Computed values

Crystal & Symmetry & Case & Functional & Result \\
\hline
Hf$_2$O$_{10}$Sn$_3$ & Cmmm, orthorhombic & - & HSE06 hybrid DFT & formation energy from the elements -2.45 eV atom⁻¹ \\
Ga$_3$Ir$_2$La & P6/mmm, hexagonal & - & r2SCAN meta-GGA & density 11.21 g cm⁻³; energy relative to competing phases 149 meV per atom; atomization energy per atom 5.07 eV atom⁻¹; density of states at the Fermi level 0.62 per eV per atom \\
HfZr3I4F12 & C2/m & - & r2SCAN meta-GGA & modulus of rigidity (G) 17 GPa; Young modulus 43 GPa \\
Ag3AlSb2S6 & R-3 & Pd on Ag's site & the study of a defect (r2SCAN+rVV10, against HSE06's band edges) & defect formation energy (DFE) with E$_F$ at the center of the band gap, under defect-favoring growth conditions 0.58 eV \\
Ag$_{17}$Al$_6$CuZn$_{12}$ & Pm, monoclinic & - & DFT (PBEsol) & formation energy from the elements -0.08 eV atom⁻¹ \\
GeTeTh$_2$(10-14) surface & R-3m, rhombohedral & - & DFT (PBEsol) & work function Φ 3.36 eV \\
Pt$_{12}$Y$_3$Zr(113) surface & P4/mmm, tetragonal & - & r2SCAN meta-GGA & surface energy 1.90 J/m^2 \\
AsMg$_3$O$_{16}$S$_3$Y & P-4m2, tetragonal & - & r2SCAN meta-GGA & magnetic moment per atom 0.00 μB per atom \\